Calculated properties

formula	symmetry	case	method	theoretical E_g^dir [eV]
strontium hafnium sulfide (SrHfS₃)	P3m1	-	WC	1.607
ordered W₀.₅Mo₀.₅Te₂	-	ultrathin sheet	DFT-LDA	1.162
ordered Ge₀.₅Si₂.₅N₄	Pm	-	PBE+D3	4.085
YSc₄InN₆	C2/m	-	HSE06 hybrid DFT	2.537
octalithium plumbate (Li₈PbO₆)	R3̄	-	PBE0	4.607
HfSSe	P3m1	-	B3PW91	2.855
scandium orthotantalate (ScTaO₄)	P4̄m2	-	PBEsol0	5.041
ordered Cd₀.₅Mg₀.₅Cl₂	-	ultrathin sheet	HSE06 hybrid DFT	5.657